{"formula": "hexagonal AgCaMg", "sg": "P-62m", "xc": "r2SCAN, from the optical spectrum", "plasma energy of the free electrons [eV]": 4.77}